Simulation summary

* Cs3PuF7 (Cm): r²SCAN electron density of states mass 24 m_e, effective density of conduction states at 300 K 2.9e+21 per cm³, distance to the next conduction band of its spin 0.19 eV, distance to the conduction bottom of the other spin 0.91 eV, hole density of states mass 18 m_e, effective density of valence states at 300 K 1.9e+21 per cm³